Computed values

Within r2SCAN, the (113) surface of TaAlSi (space group Fdd2) is found to have a surface energy γ of 2.16 J/m^2.